First-principles data

[r²SCAN] rhombohedral In₁₂ZnMg₆ (R-3): ⟨q_Bader⟩(Mg) = 1.44 e, ⟨q_Bader⟩(Zn) = -1.08 e, ⟨q_Bader⟩(In) = -0.63 e
[r²SCAN] orthorhombic Ir₃Rh₃Nb₂ (Pmmm): ⟨q_Bader⟩(Nb) = 1.60 e, ⟨q_Bader⟩(Rh) = -0.37 e, ⟨q_Bader⟩(Ir) = -0.69 e
[r²SCAN] monoclinic NpAc₂LiS₆ (P2₁/c): nearest-neighbour Li–S distance = 2.52 Å, nearest-neighbour Np–S distance = 2.57 Å, nearest-neighbour Ac–S distance = 3.00 Å
[r²SCAN] SrCaGe2O6 (C2/c): magnitude of the Ca quadrupole coupling constant = 5.52 MHz, max. NQR freq. (Ca) = 1.18 MHz, Vzz at the Ge nucleus = -12.4 ×10²¹ V/m², Ge quadrupolar asymmetry parameter ηQ = 0.54, magnitude of the Ge quadrupole coupling constant = 58.9 MHz, max. NQR freq. (Ge) = 9.58 MHz
[r2SCAN+rVV10] triclinic C₃₀H₂₈Cu₂N₆O₁₂ (P-1): ⟨q_Bader⟩(N) = -1.27 e, ⟨q_Bader⟩(H) = 0.25 e, ⟨q_Bader⟩(Cu) = 1.18 e, ⟨q_Bader⟩(C) = 0.44 e, ⟨q_Bader⟩(O) = -1.25 e
[r²SCAN] tetragonal AlCo₂Mg (P4/mmm): Co 3d PDOS per atom integrated over occupied states = 8.0, occupied Co 3d band center relative to the Fermi level = -1.58 eV, Al 3p PDOS per atom integrated over occupied states = 2.6, occupied Al 3p band center relative to the Fermi level = -3.58 eV
[r²SCAN] orthorhombic Au₆ZrY (Pmm2): Y-4d N(EF) per eV per Y atom = 0.46, Zr-4d N(EF) per eV per Zr atom = 1.14, Au-5d N(EF) per eV per Au atom = 0.062
[r²SCAN] orthorhombic Cr₂VC (Cmcm): V-3d N(EF) per eV per V atom = 0.82, Cr-3d N(EF) per eV per Cr atom = 0.96, C-2p N(EF) per eV per C atom = 0.060
[r2SCAN+U] Na2CoPdO4 (P2/m): cell volume per atom = 10.5 Å³/atom
[HSE] C3H3BrN2 (P21/c): theoretical energy gap = 5.22 eV
[r2SCAN+rVV10] tetragonal Bi₃La₄Ba₂N₂ (I4/mmm): shear modulus = 26.8 GPa, elastic modulus = 68.5 GPa, negative ratio of transverse to axial strain = 0.28, theoretical density = 7.04 g cm⁻³, incompressibility K = 51.1 GPa, A^U = 0.77
[r2SCAN+U+rVV10] monoclinic Ga₂MnBr₆Cl₂ (C2/m): m*h (17° off [10−1]) = 3.4 m_0, hole mass along the b-axis = 13 m_0, m*h (20° off [101]) = 37 m_0